{"compound": "TiCoRuAl", "space_group": "F-43m", "method": "the RPA on the bulk modulus (on r2SCAN's orbitals)", "bulk modulus by the RPA [GPa]": 195}
{"compound": "CaInF5", "space_group": "C2/c", "method": "r²SCAN", "net magnetic moment [μB per atom]": 0.00}
{"compound": "Ru3IrO8", "space_group": "Immm", "method": "r²SCAN", "formation energy [eV per atom]": -1.14}
{"compound": "Ra8Sb4O17", "space_group": "Cm", "method": "GW (G₀W₀@r2SCAN)", "computed band gap [eV]": 3.76}